Computed values

crystal & case & method & remark & result \\
\hline
non-crystalline In–Ga–Zn oxide with [In]:[Ga]:[Zn] = 1:3:6 & Zn atom (bonded to 3 O; to 4 O without the defect; 1.97 Å from the defect) at an O vacancy holding one H (charge -1; as H on metal; the missing O was bonded to 1 Ga and 3 Zn; nearest metals Zn at 1.5 Å, Ga at 1.7 Å, Zn at 2.0 Å, Zn at 2.3 Å and Ga at 3.5 Å) & r2SCAN meta-GGA & such values missed their lab check; a learned potential made the glass; metals trap two of the electrons, and in HSE06 such forms are almost never as stable as charge +1 & electric quadrupole interaction constant C_Q(⁶⁷Zn) 17.7 MHz; electric-field-gradient (EFG) asymmetry η 0.87 \\
a-GaZnO (Ga:Zn = 1:5) & Zn atom (bonded to 3 O and 1 H; to 4 O without the defect; 2.15 Å from the defect) at an O vacancy holding one H (charge -1; as H on metal; the missing O was bonded to 1 Ga and 3 Zn; nearest metals Zn at 1.6 Å, Zn at 2.2 Å, Zn at 2.2 Å, Ga at 2.3 Å and Zn at 3.3 Å) & r2SCAN meta-GGA & such values missed their lab check; a learned potential made the glass; it may ionize in a larger cell; metals trap two of the electrons, and in HSE06 such forms are almost never as stable as charge +1 & electric quadrupole interaction constant C_Q(⁶⁷Zn) 44.9 MHz; electric-field-gradient (EFG) asymmetry η 0.38 \\
a-InZnO (In:Zn = 1:3) & Zn atom (bonded to 4 O; 2.97 Å from the defect) at an O vacancy (charge +2; the missing O was bonded to 2 In and 1 Zn; nearest metals In at 2.4 Å, In at 2.4 Å, Zn at 2.7 Å, Zn at 3.0 Å and Zn at 3.4 Å) & r2SCAN meta-GGA & such values missed their lab check; a learned potential made the glass & electric quadrupole interaction constant C_Q(⁶⁷Zn) 46.2 MHz; electric-field-gradient (EFG) asymmetry η 0.69 \\
amorphous In-Zn oxide (In:Zn = 1:5) & Zn atom (bonded to 4 O at 2.00 to 2.15 Å), defect-free, quenched sample 6 & r2SCAN meta-GGA & such values missed their lab check; a learned potential made the glass & electric quadrupole interaction constant C_Q(⁶⁷Zn) 14.8 MHz; electric-field-gradient (EFG) asymmetry η 0.69 \\
a-InZnO (In:Zn = 2:1) & Zn atom (bonded to 4 O; 3.54 Å from the defect) at an O vacancy (charge 0; the missing O was bonded to 1 In and 2 Zn; nearest metals Zn at 1.7 Å, In at 1.8 Å, Zn at 2.4 Å, In at 3.5 Å and In at 3.5 Å) & LAK on r²SCAN geometries & such values missed their lab check; a learned potential made the glass; includes a lasting rearrangement of the glass & electric quadrupole interaction constant C_Q(⁶⁷Zn) 17.1 MHz \\
a-InZnO (In:Zn = 1:1) & Zn atom (bonded to 4 O; 2.40 Å from the defect) at interstitial H (charge +1; as a hydroxyl; nearest metals In at 2.4 Å, Zn at 2.4 Å, In at 2.7 Å, Zn at 2.7 Å and In at 2.7 Å) & HSE06 on r²SCAN geometries & such values missed their lab check; a learned potential made the glass & electric quadrupole interaction constant C_Q(⁶⁷Zn) 18.4 MHz \\
non-crystalline In–Ga–Zn oxide with [In]:[Ga]:[Zn] = 2:3:1 & Zn atom (bonded to 4 O; 3.47 Å from the defect) at an O vacancy holding one H (charge +1; as H on metal; the missing O was bonded to 2 In and 2 Ga; nearest metals Ga at 1.9 Å, Ga at 2.2 Å, In at 2.4 Å, In at 2.4 Å and Zn at 3.5 Å) & HSE06 on r²SCAN geometries & such values missed their lab check; a learned potential made the glass & electric quadrupole interaction constant C_Q(⁶⁷Zn) 26.9 MHz \\
amorphous Ga-Zn oxide (Ga:Zn = 2:1) & Zn atom (bonded to 4 O; 3.27 Å from the defect) at interstitial H (charge -1; as a hydroxyl; nearest metals Zn at 2.3 Å, Ga at 2.4 Å, Zn at 2.9 Å, Ga at 2.9 Å and Ga at 3.1 Å) & HSE06 on r²SCAN geometries & such values missed their lab check; a learned potential made the glass; metals trap two of the electrons; includes a lasting rearrangement of the glass & electric quadrupole interaction constant C_Q(⁶⁷Zn) -11.5 MHz \\
a-InZnO (In:Zn = 1:2) & Zn atom (bonded to 4 O; 2.93 Å from the defect) at interstitial H (charge +1; as a hydroxyl; nearest metals Zn at 2.4 Å, Zn at 2.4 Å, Zn at 2.5 Å, Zn at 2.6 Å and In at 2.8 Å) & r2SCAN meta-GGA & such values missed their lab check; a learned potential made the glass & electric quadrupole interaction constant C_Q(⁶⁷Zn) -23.6 MHz; electric-field-gradient (EFG) asymmetry η 0.26 \\
non-crystalline In–Ga–Zn oxide with [In]:[Ga]:[Zn] = 3:1:1 & Zn atom (bonded to 6 O; to 5 O without the defect; 3.15 Å from the defect) at an O vacancy with one H 3.6 Å away (charge -1; as H on metal; the missing O was bonded to 2 In and 1 Zn; the metals nearest to the vacant site are In at 1.6 Å, In at 2.1 Å, In at 2.2 Å, Zn at 2.6 Å and Zn at 3.1 Å) & HSE06 on r²SCAN geometries & such values missed their lab check; a learned potential made the glass; it may ionize in a larger cell; metals trap two of the electrons, and in HSE06 such forms are almost never as stable as charge +1 & electric quadrupole interaction constant C_Q(⁶⁷Zn) -12.3 MHz \\
non-crystalline In–Ga–Zn oxide with [In]:[Ga]:[Zn] = 10:1:1 & Zn atom (bonded to 4 O; 3.80 Å from the defect) at an O vacancy holding one H (charge +1; as H on metal; the missing O was bonded to 3 In and 1 Ga; nearest metals Ga at 1.8 Å, In at 2.2 Å, In at 2.5 Å, In at 2.8 Å and In at 3.6 Å) & HSE06 on r²SCAN geometries & such values missed their lab check; a learned potential made the glass; the structure isn't a minimum in HSE06 & electric quadrupole interaction constant C_Q(⁶⁷Zn) 27.4 MHz \\
non-crystalline In–Ga–Zn oxide with [In]:[Ga]:[Zn] = 2:1:3 & Zn atom (bonded to 4 O; 2.66 Å from the defect) at interstitial H (charge +1; as a hydroxyl; nearest metals Ga at 2.4 Å, Zn at 2.6 Å, Zn at 2.7 Å, In at 2.7 Å and Ga at 3.0 Å) & r2SCAN meta-GGA & such values missed their lab check; a learned potential made the glass & electric quadrupole interaction constant C_Q(⁶⁷Zn) -22.2 MHz; electric-field-gradient (EFG) asymmetry η 0.59 \\
a-GaZnO (Ga:Zn = 1:2) & Zn atom (bonded to 4 O; 3.24 Å from the defect) at interstitial H (charge -1; as H on metal; nearest metals Zn at 1.6 Å, Zn at 2.0 Å, Zn at 2.7 Å, Zn at 2.9 Å and Zn at 3.0 Å) & HSE06 on r²SCAN geometries & such values missed their lab check; a learned potential made the glass; usually not the lowest form at this charge; includes a lasting rearrangement of the glass & electric quadrupole interaction constant C_Q(⁶⁷Zn) 37.6 MHz \\
non-crystalline In–Ga–Zn oxide with [In]:[Ga]:[Zn] = 1:1:4 & Zn atom (bonded to 4 O; to 5 O without the defect; 2.28 Å from the defect) at an O vacancy (charge +2; the missing O was bonded to 1 In, 1 Ga and 2 Zn; nearest metals Zn at 2.1 Å, Zn at 2.3 Å, Ga at 2.3 Å, In at 2.6 Å and Ga at 2.9 Å) & r2SCAN meta-GGA & such values missed their lab check; a learned potential made the glass & electric quadrupole interaction constant C_Q(⁶⁷Zn) 15.5 MHz; electric-field-gradient (EFG) asymmetry η 0.88 \\
non-crystalline In–Ga–Zn oxide with [In]:[Ga]:[Zn] = 1:3:2 & Zn atom (bonded to 4 O; 2.42 Å from the defect) at interstitial H (charge -1; as a hydroxyl; nearest metals Zn at 2.3 Å, Zn at 2.4 Å, Ga at 2.6 Å, In at 2.6 Å and In at 3.0 Å) & LAK on r²SCAN geometries & such values missed their lab check; a learned potential made the glass; metals trap two of the electrons, and in HSE06 such forms are almost never as stable as charge +1 & electric quadrupole interaction constant C_Q(⁶⁷Zn) -33.5 MHz \\
non-crystalline In–Ga–Zn oxide with [In]:[Ga]:[Zn] = 5:1:6 & Zn atom (bonded to 4 O; 3.00 Å from the defect) at interstitial H (charge -1; as a hydroxyl; nearest metals Zn at 2.5 Å, Zn at 2.6 Å, Ga at 2.6 Å, Zn at 2.7 Å and Zn at 3.0 Å) & LAK on r²SCAN geometries & such values missed their lab check; a learned potential made the glass; it may ionize in a larger cell; metals trap two of the electrons, and in HSE06 such forms are almost never as stable as charge +1; includes a lasting rearrangement of the glass & electric quadrupole interaction constant C_Q(⁶⁷Zn) 21.6 MHz \\
amorphous In-Ga-Zn oxide (In:Ga:Zn = 4:2:3) & Zn atom (bonded to 4 O; 3.40 Å from the defect) at an O vacancy with one H 2.2 Å away (charge -1; as H on metal; the missing O was bonded to 1 In, 1 Ga and 2 Zn; the metals nearest to the vacant site are Zn at 1.4 Å, Ga at 1.5 Å, Zn at 2.0 Å, In at 2.4 Å and Zn at 3.4 Å) & r2SCAN meta-GGA & such values missed their lab check; a learned potential made the glass; it may ionize in a larger cell; metals trap two of the electrons, and in HSE06 such forms are almost never as stable as charge +1 & electric quadrupole interaction constant C_Q(⁶⁷Zn) 7.7 MHz; electric-field-gradient (EFG) asymmetry η 0.05 \\
amorphous In-Ga-Zn oxide (In:Ga:Zn = 1:1:2) & Zn atom (bonded to 3 O; to 4 O without the defect; 2.50 Å from the defect) at an O vacancy holding two H (charge +2; as one H on metal and a hydroxyl; the missing O was bonded to 1 Ga and 2 Zn; nearest metals Ga at 1.9 Å, Zn at 2.0 Å, Zn at 2.5 Å, Ga at 3.3 Å and Zn at 3.4 Å) & LAK on r²SCAN geometries & such values missed their lab check; a learned potential made the glass & electric quadrupole interaction constant C_Q(⁶⁷Zn) 51.8 MHz \\
a-GaZnO (Ga:Zn = 1:1) & Zn atom (bonded to 4 O; 2.50 Å from the defect) at interstitial H (charge +1; as a hydroxyl; nearest metals Ga at 2.4 Å, Zn at 2.5 Å, Ga at 2.6 Å, Zn at 3.1 Å and Zn at 3.1 Å) & LAK on r²SCAN geometries & such values missed their lab check; a learned potential made the glass; includes a lasting rearrangement of the glass & electric quadrupole interaction constant C_Q(⁶⁷Zn) 18.8 MHz \\
amorphous InGaZnO$_{4}$ cooled from the melt at 3 K/ps & Zn atom (bonded to 4 O; 2.86 Å from the defect) at interstitial H (charge +1; as a hydroxyl; nearest metals Ga at 2.3 Å, Ga at 2.6 Å, In at 2.8 Å, Zn at 2.9 Å and In at 3.0 Å) & HSE06 on r²SCAN geometries & such values missed their lab check; a learned potential made the glass; includes a lasting rearrangement of the glass & electric quadrupole interaction constant C_Q(⁶⁷Zn) 34.6 MHz \\
non-crystalline In–Ga–Zn oxide with [In]:[Ga]:[Zn] = 1:4:1 & Zn atom (bonded to 5 O; 3.55 Å from the defect) at interstitial H (charge +1; as a hydroxyl; nearest metals Ga at 2.3 Å, Zn at 2.4 Å, Zn at 2.4 Å, Ga at 2.7 Å and Ga at 3.0 Å) & r2SCAN meta-GGA & such values missed their lab check; a learned potential made the glass; the sign means little, as η is near 1 & electric quadrupole interaction constant C_Q(⁶⁷Zn) -27.0 MHz; electric-field-gradient (EFG) asymmetry η 0.91 \\
a-GaZnO (Ga:Zn = 5:1) & Zn atom (bonded to 4 O; 3.88 Å from the defect) at an O vacancy holding one H (charge +1; as H on metal; the missing O was bonded to 3 Ga; nearest metals Ga at 1.6 Å, Ga at 1.9 Å, Ga at 2.3 Å, Ga at 3.2 Å and Ga at 3.6 Å) & r2SCAN meta-GGA & such values missed their lab check; a learned potential made the glass; includes a lasting rearrangement of the glass & electric quadrupole interaction constant C_Q(⁶⁷Zn) -23.3 MHz; electric-field-gradient (EFG) asymmetry η 0.82 \\
non-crystalline In–Ga–Zn oxide with [In]:[Ga]:[Zn] = 5:1:3 & Zn atom (bonded to 4 O; 2.65 Å from the defect) at interstitial H (charge -1; as a hydroxyl; nearest metals Zn at 2.6 Å, In at 2.6 Å, Ga at 2.6 Å, Zn at 2.6 Å and Ga at 2.7 Å) & HSE06 on r²SCAN geometries & such values missed their lab check; a learned potential made the glass; it may ionize in a larger cell; metals trap two of the electrons, and in HSE06 such forms are almost never as stable as charge +1; includes a lasting rearrangement of the glass & electric quadrupole interaction constant C_Q(⁶⁷Zn) 24.5 MHz \\